First-principles data

r²SCAN run on CaP2Pd5 (space group Immm) finished: maximum ρλ over the transport axes = 21.2 ×10⁻¹⁶ Ω m²
r2SCAN+U run on F7Pu2Rb (space group Cmmm) finished: Rb-site V_zz = -3.75 ×10²¹ V/m², quadrupole asymmetry parameter for rubidium = 0.62, Rb NQCC (absolute value) = 12.1 MHz, highest NQR transition frequency for Rb = 6.44 MHz
r2SCAN+rVV10 run on AcPu2Rb3Te6 (space group C2/m) finished: calculated bandgap = 0.47 eV
r²SCAN run on Cu4GaPt5 (space group P4/mmm) finished: ε_1 at 633 nm = -6.1, Im(ε) at 633 nm = 16
r2SCAN+rVV10 run on SrCaN (space group P3m1) finished: cell volume per atom = 26.4 Å³ per atom
r²SCAN run on BaSn (space group I41/amd) (remark: metallic, and in good metals electrons carry most of the heat) finished: B/G = 1.68, longitudinal speed of sound = 3.08 km/s, transverse sound velocity = 1.77 km/s, average speed of sound = 1.97 km/s, Debye characteristic temperature = 171 K, minimal lattice thermal conductivity (k_min) = 0.31 W m-1 K-1
r²SCAN run on CaIn9Y2 (space group P4/mmm) finished: σ_abs/V for a small spherical nanoparticle in water at λ = 400–700 nm = 13 μm²/μm³, σ_abs/V for a small spherical nanoparticle in water at λ = 700–1350 nm = 2.9 μm²/μm³
r²SCAN run on V3MnGa (space group C2/m) finished: PDOS(E_F) of vanadium 3d orbitals per eV per atom of V = 0.48, PDOS(E_F) of manganese 3d orbitals per eV per atom of Mn = 0.24, PDOS(E_F) of gallium 4s orbitals per eV per atom of Ga = 0.009, PDOS(E_F) of gallium 4p orbitals per eV per atom of Ga = 0.096
r2SCAN+U run on FeGeF6 (space group P-1) finished: cell volume per atom = 12.2 Å³ per atom
r²SCAN run on CoSbTe (space group P213) finished: valence-band separation E_v1 − E_v2 = 0.22 eV
r²SCAN run on AgS (space group Cmcm) finished: density of states at the Fermi level = 0.31 per eV per atom
r²SCAN run on CuS8Sc4Y (space group R3m) finished: Y-site V_zz = -1.28 ×10²¹ V/m², quadrupole asymmetry parameter for yttrium = 0.00, Cu-site V_zz = 0.21 ×10²¹ V/m², quadrupole asymmetry parameter for copper = 0.00, Cu NQCC (absolute value) = 1.10 MHz, highest NQR transition frequency for Cu = 0.551 MHz